1. NaAlSi [P4/nmm], (100) surface, 10.3 Å film: r2SCAN mean distance to the nearest neighbour 2.705 Å, distance between the film's outermost nuclei 8.368 Å, shortest distance between two atoms 2.425 Å